DFT results

Q: What does DFT (PBEsol) give for Sr<sub>5</sub>Nb<sub>4</sub>O<sub>15</sub> (#164)?
A: The E<sub>f</sub> is -3.05 eV atom⁻¹.

Task: estimate the DFT-LDA result for B-Nb2O5 (C2/c) (remark: doubtful: it includes the strain energy of another functional's geometry).
Answer: E<sub>f</sub> -3.06 eV atom⁻¹
In experiments on Nb2O5 (phase not stated), the formation enthalpy is -455.2 kcal/mol, or -2.82 eV/atom (298 K, combustion calorimetry).

Task: estimate the DFT (PBEsol) result for Ni<sub>2</sub>AuSn<sub>2</sub>Sb<sub>2</sub> (#166).
Answer: E<sub>f</sub> -0.22 eV atom⁻¹

Task: estimate the optB88-vdW result for Mg7Sn (I4/mmm) (remark: doubtful: it includes the strain energy of another functional's geometry).
Answer: E<sub>f</sub> -0.06 eV atom⁻¹

Task: estimate the vdW-DF-cx result for LaRhP (#109) (remark: doubtful: it includes the strain energy of another functional's geometry).
Answer: E<sub>f</sub> -1.28 eV atom⁻¹

Q: What does DFT (PBEsol) give for Sc4In4Te7Se (R3m)?
A: The E<sub>f</sub> is -0.86 eV atom⁻¹.

Q: What does r2SCAN-L give for Sr2Mg2GaSn (P21/m) (remark: doubtful: it includes the strain energy of another functional's geometry)?
A: The E<sub>f</sub> is -0.49 eV atom⁻¹.

Task: estimate the r2SCAN+D3(BJ) result for a sheet of SnGeSSe3 (P21/m) (1 layer).
Answer: E<sub>f</sub> -0.26 eV atom⁻¹

Q: What does DFT-LDA give for Ti<sub>2</sub>Si (#140) (remark: doubtful: it includes the strain energy of another functional's geometry)?
A: The E<sub>f</sub> is -0.71 eV atom⁻¹.

Q: What does r2SCAN meta-GGA give for LiSr<sub>4</sub>B<sub>3</sub>N<sub>6</sub> (#229)?
A: The E<sub>f</sub> is -1.32 eV atom⁻¹.

Q: What does r2SCAN meta-GGA give for ordered Mo<sub>1.5</sub>W<sub>0.5</sub>CrPdN (#69) (remark: doubtful)?
A: The E<sub>f</sub> is -0.13 eV atom⁻¹.

Q: What does DFT (PBEsol) give for Sr2GaSiN (P21/m)?
A: The E<sub>f</sub> is -0.66 eV atom⁻¹.

Task: estimate the r2SCAN+D3(BJ)-ATM result for Hf2Zr3Se10 (C2/m).
Answer: E<sub>f</sub> -1.57 eV atom⁻¹

Task: estimate the MACE-MPA-0+D3(BJ) (machine-learned potential) result for HRhS2 (Pmn21).
Answer: E<sub>f</sub> -0.43 eV atom⁻¹

Task: estimate the HSE06 hybrid DFT result for Ta<sub>5</sub>Pd (#123) (remark: doubtful: it includes the strain energy of another functional's geometry).
Answer: E<sub>f</sub> -0.12 eV atom⁻¹

Task: estimate the PET-OMAD-S+D3(BJ) (machine-learned potential) result for ZrS<sub>2</sub>I<sub>2</sub> (#2).
Answer: E<sub>f</sub> -1.28 eV atom⁻¹

Task: estimate the HSE06 hybrid DFT result for Mg<sub>3</sub>PtPd<sub>2</sub> (#123) (remark: doubtful: it includes the strain energy of another functional's geometry).
Answer: E<sub>f</sub> -0.91 eV atom⁻¹

Q: What does HSE06 hybrid DFT give for Ta6WMo (I4/mmm) (remark: doubtful: it includes the strain energy of another functional's geometry)?
A: The E<sub>f</sub> is -0.08 eV atom⁻¹.

Q: What does r2SCAN meta-GGA give for IrRh<sub>2</sub>Ni<sub>2</sub>Al<sub>5</sub> (#160)?
A: The E<sub>f</sub> is -0.92 eV atom⁻¹.

Task: estimate the rev-vdW-DF2 result for In2TeS4 (C2/m).
Answer: E<sub>f</sub> -0.43 eV atom⁻¹

Q: What does rSCAN give for HfVO4 (Pmc21) (remark: doubtful: it includes the strain energy of another functional's geometry)?
A: The E<sub>f</sub> is -3.14 eV atom⁻¹.

Q: What does r2SCAN meta-GGA give for ordered Mo<sub>0.5</sub>W<sub>0.5</sub>Ti<sub>2</sub>Al<sub>3</sub> (#8)?
A: The E<sub>f</sub> is -0.30 eV atom⁻¹.

Task: estimate the DFT (PBEsol) result for U<sub>3</sub>WN<sub>8</sub> (#221).
Answer: E<sub>f</sub> -0.96 eV atom⁻¹

Q: What does optB88-vdW give for ZrAg<sub>5</sub> (#12) (remark: doubtful: it includes the strain energy of another functional's geometry)?
A: The E<sub>f</sub> is -0.01 eV atom⁻¹.

Task: estimate the DFT (PBEsol) result for Ag<sub>2</sub>MnF<sub>6</sub> (#12).
Answer: E<sub>f</sub> -1.75 eV atom⁻¹

Q: What does mBEEF give for WPd<sub>7</sub>Pt (#44) (remark: doubtful: it includes the strain energy of another functional's geometry)?
A: The E<sub>f</sub> is -0.14 eV atom⁻¹.

Q: What does r2SCAN meta-GGA give for MgNi6P4 (P-6m2)?
A: The E<sub>f</sub> is -0.55 eV atom⁻¹.

Q: What does PET-MAD-S 1.6 (machine-learned potential) give for PbHgSSe (#156)?
A: The E<sub>f</sub> is -0.44 eV atom⁻¹.

Task: estimate the HSE06 hybrid DFT result for BaPtAuBiSb (P21/m) (remark: doubtful: it includes the strain energy of another functional's geometry).
Answer: E<sub>f</sub> -0.78 eV atom⁻¹

Task: estimate the r2SCAN meta-GGA result for yttrium selenide fluoride (#187).
Answer: E<sub>f</sub> -3.20 eV atom⁻¹

Task: estimate the DFT (PBEsol) result for RbKCdSn (#38).
Answer: E<sub>f</sub> -0.20 eV atom⁻¹

Task: estimate the DFT (PBEsol) result for Fe<sub>3</sub>Ni<sub>8</sub> (#12).
Answer: E<sub>f</sub> -0.06 eV atom⁻¹